With DFT (PBE), we obtain for the intermetallic MnZn$_{3}$(0001) surface (P6$_{3}$/mmc) (thickness t = 4.3 Å) a work function of 4.27 eV.
Calculations on a sheet of MnSb2F12 (P-1) (2 layers) with rVV10 yield a mean electron mass of 0.77 m_e.
Calculations on a (001) film of NbC (about 9 Å thick, with Zr for the outermost Nb) with DFT (PBE) yield a mean distance to the nearest neighbour of 2.230 Å, a height between the outermost atoms of 6.859 Å and a distance from a replaced site to the nearest atom of the rest of the film of 2.223 Å.
Calculations on a Sb substitutional on Te (Sb$_{\mathrm{Te}}$) in platinum telluride (PtTe) (R$\bar{3}$m) (Sb doping level: 25%) with DFT (PBE) yield a density of states within about 0.4 eV of the Fermi level of 0.489 states/eV per atom.
Calculations on LaMnRuSi2 (I-4m2) with WC yield a net moment of 0.51 μB/atom.
With RPBE, we obtain for hafnium zirconium titanium nitride (HfZr$_{2}$TiN$_{4}$) (P4/mmm) (remark: doubtful: it includes the strain energy of another functional's geometry) an energy of formation of -1.51 eV/atom.
Calculations on Hg$_{5}$Se$_{4}$Te (I$\bar{4}$m2) with Stillinger-Weber (force field) (remark: without LO-TO splitting) yield a top optical phonon of 213 cm-1.
With DFT (PBEsol), we obtain for the intermetallic MnCo(11$\bar{2}$0) surface (P$\bar{6}$m2) (thickness t = 4.9 Å) (remark: doubtful) a mean distance to the nearest neighbour of 2.293 Å, a distance between the film's outermost nuclei of 3.434 Å and a shortest distance between two atoms of 2.277 Å.
Calculations on intermetallic Au$_{2}$AgSn (P$\bar{6}$m2) with PET-OMAD-S (machine-learned potential) yield a volume of 21.1 Å³/atom.
Calculations on a neutral missing N atom (V$_{\mathrm{N}}$) (site 8 of 8) in Sn$_{3}$GeSi$_{2}$N$_{8}$ (Pm) (28-atom simulation cell, with respect to the elemental phases) with DFT (PBEsol) yield a defect formation energy of 1.00 eV.
With DFT (PBEsol), we obtain for the (001) surface of diamond cubic Si (Fd-3m) (4.1 Å film, hydrogen-capped) an electron affinity of 3.51 eV.
Calculations on a sheet of 1T-PtSe2 (P-3m1) (2 layers) with optB88-vdW yield an electron affinity of 4.88 eV.
Calculations on a neutral Na vacancy (site 4 of 4) in Na4SnO3 (P1) (32-atom cell) with DFT-LDA (remark: doubtful: the moment doesn't fit the electron count, so bands are partly filled on this k-mesh) yield a net spin moment of the cell of 0.586 μB and a largest spin moment on one atom of 0.065 μB.
Calculations on Sn2Si6C7Ge (P3m1) with DFT (PBEsol) yield a lattice constant a of 3.259 Å and a lattice constant c of 22.11 Å.
Calculations on the (110) surface of hafnium tin sulfide (HfSnS$_{4}$) (Imma) (thickness t = 10.4 Å) with MS2 yield an electron affinity of 4.98 eV.
Calculations on a (11$\bar{2}$0)-oriented film of Ge$_{3}$C (about 7 Å thick, with tin in place of the outermost germanium) with DFT (PBEsol) yield an electron affinity of 4.20 eV.
Calculations on the (10-10) surface of CoNi2Al3 (P-3m1) (17.5 Å film) with DFT (PBEsol) yield a density of states within about 0.2 eV of the Fermi level of 0.642 states/eV per atom.
With DFT (PBE), we obtain for face-centered cubic ruthenium metal a lattice constant a of 3.810 Å.
With DFT (PBEsol), we obtain for gallium aluminum arsenide (Ga$_{2}$Al$_{3}$As$_{5}$) (Cm) (remark: doubtful: it relaxed to a cell whose proportions differ from the given one's by over 8%) a theoretical smallest direct gap of 0.945 eV.
Calculations on silver indium bismuth oxide (Ag$_{3}$In$_{2}$BiO$_{6}$) (C2/m) with PET-OMAD-S (machine-learned potential) yield a volume of 15.7 Å³/atom.
Calculations on Pd$_{4}$Te$_{5}$Se$_{3}$ (R3) with DFT (PBEsol) yield a theoretical band gap of 0.00 eV.
Calculations on Ti$_{2}$GeO$_{6}$ (C2) with DFT (PBEsol) (remark: doubtful) yield a mean electron mass of 1.83 m_e.
Calculations on Ti2N2O (Cmc21) with DFT (PBEsol) yield a theoretical smallest direct gap of 2.183 eV.
As measured, GaAs (F-43m) has an ionisation energy of 5.5 eV (photoemission threshold). With DFT (PBEsol), we obtain for the wurtzite gallium(III) arsenide(11$\bar{2}$0) surface (thickness t = 6.0 Å) an ionization energy of 5.35 eV.